Simulation summary

We ran r2SCAN on C_i near the SiO2/4H-SiC(1-100) interface (0.6 Å inward from interface 2 in amorphous SiO2, bonded to 1 O + 1 Si at q = +2 and to 3 Si at q = -2) (remark: one site in one model; shallow levels aren't counted; includes a wider rearrangement of the stack) and found that its q(EF = E_VBM), 4H-SiC is 1 e and its stable charge state at the CBM of 4H-SiC is -1 e.